Simulation summary

| compound | system | theory | remark | peak cross-section of the O K-edge absorption (1st of 3 peaks) [Mb] | peak cross-section of the O K-edge absorption (2nd of 3 peaks) [Mb] | peak cross-section of the O K-edge absorption (3rd of 3 peaks) [Mb] |
|---|---|---|---|---|---|---|
| In-Ga-Zn oxide (amorphous, 2:3:1 metal atomic ratio) | O atom (neighbours Ga at 1.83 Å (which has 4 O), Zn at 1.89 Å (5 O), In at 2.16 Å (5 O); 2.97 Å from the defect) at an O vacancy (charge 0; the missing O was bonded to 2 In and 1 Ga; nearest metals Ga at 1.5 Å, In at 2.4 Å, In at 2.5 Å, Zn at 2.9 Å and Ga at 2.9 Å), 1 eV line broadening, absolute energy scale set by the measured peak of ZnO | r²SCAN with half a core hole | not checked against measurements; a learned potential made the glass | 1.11 | 0.98 | 0.75 |